formula, case, functional, remark, result
hydroxylated α-cristobalite SiO2(101) with 4.9 single silanols per nm², "reaction O-Mo(NtBu)2(NMe2)* + H → O-Mo(NtBu)2* + HNMe2 (ligand's removal by a hydrogen atom; following O-H* + Mo(NtBu)2(NMe2)2 → O-Mo(NtBu)2(NMe2)* + HNMe2; the grafted Mo is bonded to one O of the surface), periodic surface cell, 1.63 nm²", transition-state theory on ωB97M-V//r²SCAN+rVV10, not checked against measurements; the surface has already gained unpaired spins, "log₁₀ of the first-order rate constant for reaction from the adsorbed state, in s⁻¹, at 100 °C 8.8; log₁₀ of the first-order rate constant for reaction from the adsorbed state, in s⁻¹, at 200 °C 9.7; log₁₀ of the first-order rate constant for reaction from the adsorbed state, in s⁻¹, at 300 °C 10.3; log₁₀ of the first-order rate constant for reaction from the adsorbed state, in s⁻¹, at 400 °C 10.7"
"strained Si0.5Ge0.5(001)-(2×1):H, lattice-matched in plane to Si (−2.0%), with the reaction site excluded from the H coverage", "reaction Si2H6(g) → SiH3* + SiH3* (dissociative adsorption) at the two atoms of one dimer (bare Si and bare Si), periodic surface cell, 2.36 nm²", transition-state theory on rev-vdW-DF2//r²SCAN+rVV10, r2SCAN+rVV10 missed its lab check on barriers; a lower path may exist; one random arrangement of the alloy, "log₁₀ of the first-order rate constant for reaction from the adsorbed state, in s⁻¹, at 800 °C 9.3; log₁₀ of the first-order rate constant for reaction from the adsorbed state, in s⁻¹, at 1000 °C 9.8"
otherwise chlorine-terminated Si(001) 2x1 surface, "reaction H2S(g) → SH* + H* (dissociative adsorption) at the two atoms of one dimer (bare Si and bare Si), periodic surface cell, 2.36 nm²", transition-state theory on HSE06-D3(BJ)//r²SCAN+rVV10, r2SCAN+rVV10 missed its lab check on barriers, "log₁₀ of the first-order rate constant for reaction from the adsorbed state, in s⁻¹, at 400 °C 11.2; log₁₀ of the first-order rate constant for reaction from the adsorbed state, in s⁻¹, at 600 °C 11.6; log₁₀ of the first-order rate constant for reaction from the adsorbed state, in s⁻¹, at 800 °C 11.8; log₁₀ of the first-order rate constant for reaction from the adsorbed state, in s⁻¹, at 1000 °C 12.0"